Crystal  Symmetry  Case  Method  Result
CrRu$_{2}$  P6$_{3}$/mmc, No. 194  (10-10)-oriented surface, thickness t = 14.2 Å  DFT-LDA  calculated VBM–CBM gap 0.0 eV
Sr$_{4}$Mg$_{5}$La  P4/mmm, No. 123  (110)-oriented surface, thickness t = 8.6 Å  r2SCAN meta-GGA  surface formation energy 0.6 J m-2